Calculated properties

According to r2SCAN+rVV10, the Ru monomer on Ta(110) with a quarter of the first-layer atoms replaced by In (remark: this method missed its lab check on metal adatoms; the added element's arrangement is assumed) has an E_b of the adatom relative to the free atom (negative = bound) of -6.403 eV.
According to scalar-relativistic LDA, an isolated Mg⁰–Nb⁰ atom pair (lowest-energy state found, with respect to the isolated atoms) (remark: not checked against measurements) has an energy relative to the separated atoms at R = 1.1 Å of 63.77 eV, an energy relative to the separated atoms at R = 1.2 Å of 42.44 eV, an energy relative to the separated atoms at R = 1.3 Å of 28.22 eV, an energy relative to the separated atoms at R = 1.4 Å of 18.94 eV, an energy relative to the separated atoms at R = 1.5 Å of 12.82 eV and an energy relative to the separated atoms at R = 1.6 Å of 8.880 eV.
At the r2SCAN+rVV10//rev-vdW-DF2 level, PF2* on Al-terminated RuAl(100) (remark: the same calculation in rev-vdW-DF2 missed its lab check; some starts fell apart, so it may be short-lived) shows a formation energy relative to HF(g), PH3(g) and H2(g) of -1.51 eV.
At the TASK on r2SCAN geometries level, crystalline germanium (Fd-3m) doped to 1.4×10²¹ cm⁻³ with substitutional thallium (3.12 atomic percent) (periodic dopants in the neutral charge state, undoped r2SCAN lattice vectors, spin-orbit effects omitted, bottom of the conduction band taken at L) (remark: not checked against measurements) shows a Fermi velocity relative to that of the undoped band, corrected for supercell zone folding of 1, a spectral weight retained by the unfolded band at E_F of 73 %, a thallium admixture in the band at the Fermi energy of 8.7 % and a percentage contribution of the replaced atom to the undoped band at the Fermi level of 3.1 %.
According to rev-vdW-DF2, O_Se in free-standing monolayer 1T-HfSe2 (remark: a lower bound, as the guest's own compounds aren't counted; not checked against measurements) has a formation energy of the neutral defect under Hf-rich conditions, with μ_O referenced to O2 gas of -4.89 eV and a formation energy of the neutral defect under Se-rich conditions, with μ_O referenced to O2 gas of -2.98 eV.
According to HSE06 on r2SCAN+rVV10 geometries, germanium-doped Hf0.25Zr0.75O2 in the polar Pca2_1 phase, Ge on 6.25% of cation sites (zero external stress, single Zr23Hf7Ge2O64 SQS cell, concerted ferroelectric switching by O migration across the cation layers via Pbcm) (remark: not checked against measurements) has a transition-state energy for polarization switching, relative to the initial polar state of 189.6 meV per formula unit.
According to r2SCAN+rVV10, RuO4 adsorbed on bare Ir(111) (1.02 nm² cell) (remark: a lower, reacted state exists) has a minimum O(molecule)–Ir(surface) distance of 1.89 Å, a minimum Ru(molecule)–Ir(surface) distance of 2.56 Å, a maximum adsorption-induced Ru–O bond stretching in the molecule of 14 % and a Q_Bader(adsorbate) of -1.19 e.
At the HSE06 level, osmium (Os) (P63/mmc) (r2SCAN-optimized geometry) shows a Sharvin conductance per unit area through the (0001) plane of 1.41 ×10¹⁵ S/m², a Sharvin conductance per unit area through the (10-10) plane of 1.08 ×10¹⁵ S/m², a Sharvin conductance per unit area through the (11-20) plane of 1.14 ×10¹⁵ S/m² and a Sharvin conductance per unit area through the (10-11) plane of 1.30 ×10¹⁵ S/m².
According to rev-vdW-DF2, SiClI2(ads) on the mixed Mo–Si termination of tetragonal MoSi2(110) has a net atoms-in-molecules (AIM) charge of the adsorbate of -0.49 e, a Δφ on adsorption at 1.25 nm² per adsorbate of 0.39 eV and a highest harmonic wavenumber of the adsorbate of 497 cm⁻¹.
At the optB86b-vdW on r2SCAN geometries level, Ru in an interstitial position in iridium dioxide (IrO2) (P42/mnm) (remark: not checked against measurements) shows a solution energy of Ru relative to bulk Ru of 4.79 eV.
At the LAK on r2SCAN geometries level, an In atom (bonded to 5 O at 2.06 to 2.28 Å) in In-Ga-Zn oxide (amorphous, 2:1:1 metal atomic ratio) (quenched structure 2, no defects) (remark: such values missed their lab check, which had only other elements; a learned potential made the glass) shows a ¹¹⁵In quadrupole coupling C_Q (eQV_zz/h) of 175 MHz.
According to LAK on r2SCAN geometries, an O atom (bonded to 1 Ga and 3 Zn; 2.67 Å from the defect) at an O vacancy holding two H (charge +2; as one H on metal and a hydroxyl; the missing O was bonded to 4 Zn; nearest metals Zn at 2.1 Å, Zn at 2.2 Å, Zn at 2.3 Å, Zn at 2.8 Å and Zn at 3.7 Å) in amorphous Ga-Zn oxide (Ga:Zn = 1:5) (remark: such values missed their lab check; a learned potential made the glass) has a C_Q(¹⁷O) of 2.38 MHz.